At the r2SCAN level, an O atom (neighbours Ga at 1.85 Å (which has 3 O), Zn at 1.96 Å (4 O), In at 2.14 Å (5 O); 3.1 Å from the defect) at an O vacancy holding one H (charge 0; as H on metal; the missing O was bonded to 1 Ga and 3 Zn; nearest metals Zn at 1.6 Å, Ga at 1.8 Å, Zn at 2.2 Å, Zn at 2.7 Å and Zn at 3.5 Å) in a-In–Ga–Zn–O with cation ratio In:Ga:Zn = 1:3:6 (remark: a learned potential made the glass; this form is never the stable one in HSE06) shows a net s spin on the atom (in its PAW sphere) of 0.008 electrons and a net p spin on the atom (in its PAW sphere) of 0.071 electrons.